Computed values

formula; space group; case; functional; remark; result
Ge2BiSbTe5; Cm; -1.5% biaxial strain in the (001) plane; PBEsol; -; mean atomic volume 29.8 Å³/atom
trigonal CsBMo2O8; P-3m1, trigonal; -; PBEsol; without LO-TO splitting; highest optical phonon frequency at Γ 1013 cm-1